Compound; Space group; Case; Method; Result
Zn2GeSiN4; Pc; +2% uniaxial strain along [001]; GGA-PBEsol; "lattice constant a 5.095 Å; lattice constant b 6.288 Å; lattice constant c 5.444 Å; density 5.475 g/cm³; mean distance to the nearest neighbour 1.849 Å; shortest distance from Ge to its first shell of neighbours 1.846 Å"
Mn2PBr; Cm; -; GGA-PBE; "lattice constant a 6.794 Å; lattice constant b 3.626 Å; lattice constant c 6.487 Å; density 4.603 g/cm³; mean distance to the nearest neighbour 2.397 Å; β of the conventional cell 94.66 °"